Computed values

When a nearest-neighbor Sn<sub>Ga</sub>–Zn<sub>Ga</sub> pair in monoclinic gallium oxide (charge +1, spin 1/2, on the Ga site with 4 O at a mean 1.84 Å and the Ga site with 6 O at a mean 2.00 Å, about Cs symmetry) is calculated with PBEsol on HSE06 geometries, the total gallium spin population is -0.01 electrons, the total oxygen spin population is 0.97 electrons, the total tin spin population is 0.00 electrons and the total zinc spin population is 0.04 electrons.
When Pt on Ga's site in wurtzite GaN in P63mc (charge -1, spin 1, about C3v symmetry) is calculated with DD-PBE0 on HSE06 geometries, the total gallium spin population is 0.10 electrons, the total nitrogen spin population is 0.76 electrons and the total platinum spin population is 1.14 electrons.